First-principles data

Compound  Symmetry  Method  Free-carrier plasma energy without interband screening [eV]  Lowest principal unscreened plasma frequency [eV]  Energy of the lowest-lying plasmon [eV]  Localised surface plasmon Q factor (−ε1/ε2) for 633 nm light  αs (opaque sample) [%]  T_lum (film thickness 10 nm) [%]
V6Mo5Ge  Immm, orthorhombic  r2SCAN  3.78  3.54  12.52  0.06  36  15
Ba2Pd4ZnSb3  P-4m2, tetragonal  r2SCAN  3.90  2.78  11.91  0.60  45  52